Calculated properties

| formula | space group | system | functional | result |
|---|---|---|---|---|
| ordered Cd0.25Zn0.75Se | R3m | -2.4% biaxial strain parallel to (11-20) | Stillinger-Weber (force field) | V/N 23.2 Å³/atom |
| Al3As3GaN | R3m | - | r2SCAN | electronic density of states near the Fermi level (within about 0.2 eV) 0.054 states/eV per atom |
| ZrTiSb | P4/nmm | - | PET-MAD-S 1.6 (machine-learned potential) | ΔEf -0.72 eV/atom |
| MoNbSi | Fmmm | - | r2SCAN | ΔEf -0.46 eV/atom |